{"formula": "In1 Sc2 Zn1", "sg": "Fm3̄m, #225", "xc": "SevenNet-0 (machine-learned potential)", "remark": "without LO-TO splitting", "highest phonon wavenumber at q = 0 (without LO–TO splitting) [cm-1]": 145}
{"formula": "CsTlIn2I4", "sg": "P2/m", "case": "-1% uniaxial strain along [010]", "xc": "DFT-r2SCAN", "remark": "without LO-TO splitting", "highest phonon wavenumber at q = 0 (without LO–TO splitting) [cm-1]": 77}
{"formula": "triiron aluminide", "sg": "Fm3̄m, #225", "xc": "DFT (LDA)", "remark": "doubtful; without LO-TO splitting", "highest phonon wavenumber at q = 0 (without LO–TO splitting) [cm-1]": 392}
{"formula": "B2 Ir3 La1", "sg": "P6/mmm, #191", "xc": "DFT-HSE06", "remark": "doubtful: it relaxed to a cell whose proportions differ from the given one's by over 8%; without LO-TO splitting", "highest phonon wavenumber at q = 0 (without LO–TO splitting) [cm-1]": 666}
{"formula": "In1 O1 Sr3", "sg": "Pm3̄m, #221", "case": "(001)-plane biaxial strain: +2%, cell clamped out of plane", "xc": "DFT-PBEsol", "remark": "without LO-TO splitting", "highest phonon wavenumber at q = 0 (without LO–TO splitting) [cm-1]": 222}
{"formula": "In2 Mo1 O8 Sb1", "sg": "Cmmm, #65", "xc": "DFT-r2SCAN", "remark": "not the ground state; without LO-TO splitting", "highest phonon wavenumber at q = 0 (without LO–TO splitting) [cm-1]": 785}
{"formula": "Ca2 Ge1 Sn1 Te4", "sg": "P2/m, #10", "xc": "DFT-r2SCAN", "remark": "without LO-TO splitting", "highest phonon wavenumber at q = 0 (without LO–TO splitting) [cm-1]": 193}
{"formula": "CaPt3ZnAl", "sg": "P2/m", "xc": "DFT-PBEsol", "remark": "without LO-TO splitting", "highest phonon wavenumber at q = 0 (without LO–TO splitting) [cm-1]": 345}